We ran r2SCAN meta-GGA on KLaFe(CN)6 (space group #163) and found that its F_vib including zero-point energy at 50 K is 101 meV atom⁻¹, its F_vib including zero-point energy at 100 K is 98 meV atom⁻¹, its F_vib including zero-point energy at 200 K is 87 meV atom⁻¹, its F_vib including zero-point energy at 298 K is 68 meV atom⁻¹, its F_vib including zero-point energy at 600 K is -23 meV atom⁻¹ and its F_vib including zero-point energy at 1000 K is -193 meV atom⁻¹.

When wurtzite InAs is calculated with r²SCAN+rVV10, the S11 + S12 at 0 K is 7.91 1/TPa, the compliance coefficient S13 (0 K) is -2.17 1/TPa and the compliance coefficient S33 (0 K) is 9.79 1/TPa.

We ran r²SCAN+U on Li3Ni2SbO6 (space group #12) and found that its formation energy from the elements is -1.84 eV per atom.

When CaB4O7 (space group Pmn21) is calculated with r2SCAN meta-GGA, the static εr is 11.3.

We ran r2SCAN meta-GGA on Sr2ZnMnO2S2 (space group #156) (at 300 K) and found that its third-order force as a percentage of the second-order force for classical thermal displacements is 21, its percentage contribution of four-phonon processes to the scattering of heat-carrying phonons is 10 and its coherence contribution to lattice thermal conductivity in percent is 2.

We ran r2SCAN meta-GGA on CdC7H2O6·3H2O (space group P1) (remark: signs depend on the cell's orientation) and found that its linear EO (Pockels) coefficient r43 is 0.73 pm/V, its linear EO (Pockels) coefficient r21 is 0.55 pm/V, its linear EO (Pockels) coefficient r61 is -0.40 pm/V, its linear EO (Pockels) coefficient r62 is -0.40 pm/V, its linear EO (Pockels) coefficient r11 is 0.31 pm/V and its linear EO (Pockels) coefficient r41 is 0.30 pm/V.

We ran r²SCAN and HSE06 on Gd2ZrO5 (space group #63) and found that its static εr is 12.9.

We ran r2SCAN meta-GGA on BaSrSi4 (space group #62) (at 300 K) and found that its 50% quantile of the κL-weighted phonon frequency distribution is 34 1/cm and its 90% quantile of the κL-weighted phonon frequency distribution is 79 1/cm.

When mobile electrons in BaTe3O8 (space group #15) is calculated with r²SCAN with spin–orbit coupling, the Seebeck coefficient (1e+18 cm⁻³ doping, 300 K) is -545 μV/K, the Seebeck coefficient (1e+19 cm⁻³ doping, 300 K) is -354 μV/K, the Seebeck coefficient (1e+20 cm⁻³ doping, 300 K) is -194 μV/K and the Seebeck coefficient (1e+21 cm⁻³ doping, 300 K) is -55 μV/K.

When Sr4CuZnW2O12 (space group #83) is calculated with r²SCAN and HSE06, the high-frequency dielectric constant is 4.28, the ionic part of the relative permittivity is 23.4, the refractive index is 2.07, the refractive index anisotropy (Δn) is 0.042, the below-bandgap Fresnel reflectance is 0.121 and the electronic polarizability αe is 31.0 Å³ per formula unit.

We ran r2SCAN meta-GGA on hexagonal CrSi2 (at 300 K) and found that its κ_lat is 28 W/m·K, its lattice thermal conductivity without isotope scattering is 30 W/m·K, its κL at 100 nm grain size is 18 W/m·K, its phononic thermal diffusivity is 9.8 mm²/s, its constant-volume volumetric heat capacity ρc_v is 2.88 MJ/(m³ K) and its specific-heat-weighted anharmonic phonon linewidth in percent of frequency is 0.33. In the lab, it shows a thermal conductivity of 6 W/(m K) (ceramic, 298 K, pressed and sintered).

We ran r²SCAN and r²SCAN+rVV10 on 3R-WS2 (space group #160) (remark: signs depend on the cell's orientation) and found that its bare electronic contribution to r33 is 1.07 pm/V, its bare electronic contribution to r22 is 0.52 pm/V, its bare electronic contribution to r51 is 0.14 pm/V and its bare electronic contribution to r13 is 0.06 pm/V.

When Cr3Se3S (space group Cm) (at 600 K) is calculated with r2SCAN meta-GGA, the frequency at which the normalised accumulated lattice thermal conductivity for 100 nm crystallites reaches 50% is 72 1/cm and the frequency at which the normalised accumulated lattice thermal conductivity for 100 nm crystallites reaches 90% is 137 1/cm.

When Li6Si2O7 (space group #113) is calculated with r2SCAN meta-GGA (remark: signs depend on the cell's orientation), the linear electrooptic coefficient r41 (ionic term) is -0.16 pm/V and the linear electrooptic coefficient r63 (ionic term) is -0.13 pm/V.

We ran r²SCAN with spin–orbit coupling on holes in Sr3Ta2O8 (space group #166) and found that its Seebeck coefficient (1e+18 cm⁻³ doping, 900 K) is 861 μV/K, its Seebeck coefficient (1e+19 cm⁻³ doping, 900 K) is 663 μV/K, its Seebeck coefficient (1e+20 cm⁻³ doping, 900 K) is 464 μV/K and its Seebeck coefficient (1e+21 cm⁻³ doping, 900 K) is 266 μV/K.

When MoTeS (space group #160) is calculated with r2SCAN meta-GGA, the powder SHG coefficient is 39.2 pm/V, the largest second-harmonic generation d coefficient for all-parallel polarisations is 93.5 pm/V and the Miller's delta is 0.015 pm/V.

We ran r²SCAN+rVV10 on Ca6P3N (space group #148) and found that its Ca root mean square displacement (1D RMSD) at 0 K is 0.053 Å, its P root mean square displacement (1D RMSD) at 0 K is 0.055 Å and its N root mean square displacement (1D RMSD) at 0 K is 0.063 Å.

When SrPt2 (space group #227) is calculated with r2SCAN meta-GGA, the frequency-pressure slope of the highest phonon mode is 4.1 cm-1/GPa, the Gruneisen parameter of the highest phonon mode is 2.78, the min. Grüneisen γ (modes ≥ 50 cm-1) is 1.1 and the elastic bulk modulus is 130 GPa.

We ran r²SCAN+U on GaVF6 (space group R-3) (at 600 K) and found that its lattice thermal conductivity κL in the a direction is 4.3 W/m·K, its κL,b is 4.3 W/m·K and its lattice thermal conductivity along the c axis is 6.0 W/m·K.

We ran r2SCAN meta-GGA on β-FeSi2 (at 300 K) and found that its frequency at which the normalised accumulated lattice thermal conductivity for 100 nm crystallites reaches 50% is 169 1/cm and its frequency at which the normalised accumulated lattice thermal conductivity for 100 nm crystallites reaches 90% is 326 1/cm.

When Cu2SiO3 (space group #36) is calculated with r2SCAN meta-GGA, the calculated Eg (nonpolar reference) is 1.76 eV.

We ran r²SCAN+rVV10 on Cs3Y2Br9 (space group #167) (at 300 K) and found that its third-order force as a percentage of the second-order force for classical thermal displacements is 24, its percentage contribution of four-phonon processes to the scattering of heat-carrying phonons is 22 and its coherence contribution to lattice thermal conductivity in percent is 39.

When CdSnSbAs (space group Cc) (at 600 K) is calculated with r²SCAN+rVV10, the frequency at which the normalised accumulated lattice thermal conductivity for 100 nm crystallites reaches 50% is 34 1/cm and the frequency at which the normalised accumulated lattice thermal conductivity for 100 nm crystallites reaches 90% is 96 1/cm.

When 6H-perovskite Ba3MgSb2O9 is calculated with r2SCAN meta-GGA, the highest polar LO phonon frequency is 747 1/cm.

When monoclinic double perovskite Sr2CaMoO6 is calculated with r2SCAN meta-GGA, the r.m.s. amplitude of vibration of molybdenum parallel to the a axis at 298 K is 0.062 Å, the √⟨u_b²⟩ of Mo at 298 K is 0.062 Å, the rms vibrational amplitude of molybdenum in the c direction at 298 K is 0.062 Å, the r.m.s. amplitude of vibration of oxygen parallel to the a axis at 298 K is 0.094 Å, the √⟨u_b²⟩ of O at 298 K is 0.096 Å and the rms vibrational amplitude of oxygen in the c direction at 298 K is 0.096 Å.

We ran r2SCAN meta-GGA on LiBeBO3 (space group #2) and found that its Li root mean square displacement (1D RMSD) at 0 K is 0.080 Å, its Be root mean square displacement (1D RMSD) at 0 K is 0.060 Å, its B root mean square displacement (1D RMSD) at 0 K is 0.051 Å and its O root mean square displacement (1D RMSD) at 0 K is 0.055 Å.

We ran HSE06 with spin–orbit coupling on mobile electrons in YAgTe2 (space group #113) and found that its maximum power factor divided by relaxation time at room temperature with a Seebeck coefficient magnitude of at least 100 μV/K is 9.2 ×10¹⁰ W/(m K² s) and its maximum power factor divided by relaxation time at 600 K with a Seebeck coefficient magnitude of at least 100 μV/K is 40 ×10¹⁰ W/(m K² s).

When Sr4GeP4 (space group P-43n) is calculated with r²SCAN+rVV10 and r²SCAN, the Frohlich constant for electrons is 1.42, the polaron binding energy E_pol (electron) is 48 meV, the effective mass of the electron polaron is 1.4 m₀, the hole–LO-phonon Fröhlich coupling αh is 1.28, the polaron binding energy Ep (holes) is 43 meV and the polaron-renormalized hole effective mass is 1.4 m₀.

When holes in Sr2Sb2O7 (space group #74) is calculated with r²SCAN with spin–orbit coupling, the Seebeck coefficient (1e+18 cm⁻³ doping, 300 K) is 656 μV/K, the Seebeck coefficient (1e+19 cm⁻³ doping, 300 K) is 458 μV/K, the Seebeck coefficient (1e+20 cm⁻³ doping, 300 K) is 265 μV/K and the Seebeck coefficient (1e+21 cm⁻³ doping, 300 K) is 95 μV/K.

We ran r²SCAN+U+rVV10 on MoBr3 (space group #193) (at 300 K) and found that its 50% quantile of the κL-weighted phonon frequency distribution is 48 1/cm and its 90% quantile of the κL-weighted phonon frequency distribution is 217 1/cm.

We ran r2SCAN meta-GGA on Mg2ZnN2 (space group #139) and found that its Mg root mean square displacement (1D RMSD) at 298 K is 0.074 Å, its Zn root mean square displacement (1D RMSD) at 298 K is 0.082 Å and its N root mean square displacement (1D RMSD) at 298 K is 0.075 Å.

When holes in Na8CeSi6O18 (space group #166) is calculated with r²SCAN with spin–orbit coupling (remark: The holes are so heavy that they may hop rather than move in bands, which the calculation assumes), the (PF/τ)_max (300 K) is 6.9 ×10¹⁰ W/(m K² s), the (PF/τ)_max (600 K) is 8.8 ×10¹⁰ W/(m K² s) and the (PF/τ)_max (900 K) is 8.7 ×10¹⁰ W/(m K² s).